Calculated properties

Calculations on RhCa2N2 (space group I4/mmm) with r2SCAN meta-GGA yield a reflectivity at 450 nm of 47 %, a reflectivity at 550 nm of 47 %, a reflectivity at 633 nm of 39 % and a reflectivity at 650 nm of 38 %.
With r2SCAN meta-GGA, we obtain for Al2NbZr (space group P4/mmm) a wavelength of the reflectance dip of 550 nm and a reflectance R(λ_dip) of 45 %.
Calculations on SnY6Ge2Te3 (space group C2/m) with r²SCAN+rVV10 yield a CIELAB lightness L* of 67, an a* (CIELAB colour) of 1, a yellowness (b*) of 3 and a metric chroma C*ab of 3.
Calculations on Pt2Mg2Sr (space group I4/mmm) with r2SCAN meta-GGA yield a bulk modulus B0 of 76 GPa.
With r2SCAN meta-GGA, we obtain for Rh5Cr3 (space group Amm2) a shear elastic modulus of 111 GPa, an elastic modulus (E) of 282 GPa, a ν of 0.27, a mass density of 10.3 g/cm³, a hydrostatic bulk modulus of 208 GPa and a universal elastic anisotropy index of 0.29.
Calculations on InTl3Li2Br6 (space group C2/m) with r²SCAN+rVV10 shifted to the HSE06 gap yield a computed absorption onset energy minus bandgap of 0.20 eV, an E_onset (direct absorption, α = 10/μm) of 3.20 eV, a direct-transition absorption coefficient α(589 nm) of 0.00 per μm and an ideal PCE at 0.5 μm absorber thickness (direct transitions only) of 11.4 %.
Calculations on paraelectric TaLiO3 with r2SCAN meta-GGA yield an electron effective mass in the ab plane of 0.80 m0 and a me* along c of 0.52 m0.
With r2SCAN meta-GGA, we obtain for BiSn3Ag4Ba2 (space group P-4m2) (remark: metallic, and in good metals electrons carry most of the heat) a Pugh's ratio B/G of 3.21, a P-wave velocity VP of 3.13 km s⁻¹, a sound velocity vT (shear mode) of 1.47 km s⁻¹, an average acoustic velocity of 1.65 km s⁻¹, a Debye temperature (ΘD) of 163 K and a κph,min of 0.37 W m⁻¹ K⁻¹.